DFT results

Within rev-vdW-DF2, an ordered monolayer of the alkyne C20H38 (Si-H* + R-C≡CH → Si-CH=CHR*, R = octadecyl) on (111) face of Si with one Si–H bond per top-layer atom (5.21 molecules per nm², 2 per cell) (remark: this kind of calculation missed its lab check; such tilts were far too large) is found to have an avg. tail tilt vs. surface normal of 39.5 deg. Within rev-vdW-DF2, an ordered monolayer of the phosphonic acid C12H27O3P (R-PO(OH)2 → RPO3H* + H*, R = dodecyl, H* on a surface anion) on clean monoclinic HfO2(001) (2.53 molecules per nm², 2 per cell) (remark: this kind of calculation missed its lab check; such tilts were far too large; protons moved, so the layer isn't quite the equation's product; includes a rearrangement of the surface) is found to have an avg. tail tilt vs. surface normal of 62.5 deg. Within rev-vdW-DF2, an ordered monolayer of the aminosilane C8H21NSi (O-H* + R-SiMe2(NMe2) → O-SiMe2R* + HNMe2, R = butyl) on hydroxylated (0001) surface of α-quartz SiO2 (geminal silanols, 9.7 OH/nm²) (3.25 molecules per nm², 2 per cell) (remark: this kind of calculation missed its lab check; such tilts were far too large) is found to have an avg. tail tilt vs. surface normal of 22.5 deg. An ordered monolayer of the phosphonic acid C12H27O3P (R-PO(OH)2 → RPO3H* + H*, R = dodecyl, H* on a surface anion) on bare anatase TiO2(101) slab (5.17 molecules per nm², 2 per cell) was studied in rev-vdW-DF2 (remark: this kind of calculation missed its lab check; such tilts were far too large; protons moved, so the layer isn't quite the equation's product), where its avg. tail tilt vs. surface normal equals 24.5 deg. Within rev-vdW-DF2, an ordered monolayer of the thiol C4H10S (R-SH → RS* + ½ H2, R = butyl) on clean Cu(100) single-crystal surface (4.51 molecules per nm², 2 per cell) (remark: this kind of calculation missed its lab check; without the metal adatoms that real thiolates bind; such tilts were far too large) is found to have an avg. tail tilt vs. surface normal of 41 deg. An ordered monolayer of the carboxylic acid C9H18O2 (R-COOH → RCOO* + ½ H2, R = octyl) on bare Ag(111) (5.56 molecules per nm², 2 per cell) was studied in rev-vdW-DF2 (remark: this kind of calculation missed its lab check; such tilts were far too large), where its avg. tail tilt vs. surface normal equals 25.5 deg. An ordered monolayer of the phosphonic acid C11H25O4P (R-PO(OH)2 → RPO3H* + H*, R = 11-hydroxyundecyl, H* on a surface anion) on clean α-Al2O3(0001) surface (3.41 molecules per nm², 2 per cell) was studied in rev-vdW-DF2 (remark: this kind of calculation missed its lab check; such tilts were far too large; protons moved, so the layer isn't quite the equation's product; includes a rearrangement of the surface), where its avg. tail tilt vs. surface normal equals 53.5 deg. An ordered monolayer of the thiol C7H8S (R-SH → RS* + ½ H2, R = benzyl) on clean Au(111) single-crystal surface (3.92 molecules per nm², 2 per cell) was studied in rev-vdW-DF2 (remark: this kind of calculation missed its lab check; without the metal adatoms that real thiolates bind; such tilts were far too large; without the herringbone reconstruction), where its avg. tail tilt vs. surface normal equals 35 deg. An ordered monolayer of the carboxylic acid C12H24O2 (R-COOH → RCOO* + ½ H2, R = undecyl) on clean Co(0001) single-crystal surface (5.44 molecules per nm², 2 per cell) was studied in rev-vdW-DF2 (remark: this kind of calculation missed its lab check; such tilts were far too large), where its avg. tail tilt vs. surface normal equals 21.5 deg. Within rev-vdW-DF2, an ordered monolayer of the thiol C11H24OS (R-SH → RS* + ½ H2, R = 11-hydroxyundecyl) on clean W(110) single-crystal surface (4.04 molecules per nm², 2 per cell) (remark: this kind of calculation missed its lab check; such tilts were far too large) is found to have an avg. tail tilt vs. surface normal of 46.5 deg. Within rev-vdW-DF2, an ordered monolayer of the sulfonic acid C12H26O3S (R-SO3H → RSO3* + ½ H2, R = dodecyl) on bare Mo(110) (4.09 molecules per nm², 2 per cell) (remark: this kind of calculation missed its lab check; such tilts were far too large) is found to have an avg. tail tilt vs. surface normal of 43.5 deg. Within rev-vdW-DF2, an ordered monolayer of the phosphonic acid C11H25O4P (R-PO(OH)2 → RPO3H* + H*, R = 11-hydroxyundecyl, H* on a surface anion) on clean monoclinic WO3(001) (3.69 molecules per nm², 2 per cell) (remark: this kind of calculation missed its lab check; such tilts were far too large; protons moved, so the layer isn't quite the equation's product) is found to have an avg. tail tilt vs. surface normal of 50 deg. Within rev-vdW-DF2, an ordered monolayer of the phosphonic acid C12H27O3P (R-PO(OH)2 → RPO3* + H2, R = dodecyl) on clean TiN(100) surface (4.48 molecules per nm², 2 per cell) (remark: this kind of calculation missed its lab check; such tilts were far too large) is found to have an avg. tail tilt vs. surface normal of 38 deg. An ordered monolayer of the phosphonic acid C12H24F3O3P (R-PO(OH)2 → RPO3H* + H*, R = 12,12,12-trifluorododecyl, H* on a surface anion) on bare Cu2O(111) (2.15 molecules per nm², 2 per cell) was studied in rev-vdW-DF2 (remark: this kind of calculation missed its lab check; such tilts were far too large; a non-stoichiometric surface may be more stable; a proton has passed between the heads, so the equation gives their average form; includes a rearrangement of the surface), where its avg. tail tilt vs. surface normal equals 67.5 deg. Within rev-vdW-DF2, an ordered monolayer of the thiol C6H6S (R-SH → RS* + ½ H2, R = phenyl) on clean Ta(110) single-crystal surface (4.35 molecules per nm², 2 per cell) (remark: this kind of calculation missed its lab check; such tilts were far too large) is found to have an avg. tail tilt vs. surface normal of 7.5 deg. An ordered monolayer of the phosphonic acid C18H39O3P (R-PO(OH)2 → RPO3H* + H*, R = octadecyl, H* on a surface anion) on bare rutile SnO2(110) (3.11 molecules per nm², 2 per cell) was studied in rev-vdW-DF2 (remark: this kind of calculation missed its lab check; sensitive to the slab's thickness; such tilts were far too large; a proton has passed between the heads, so the equation gives their average form), where its avg. tail tilt vs. surface normal equals 57 deg.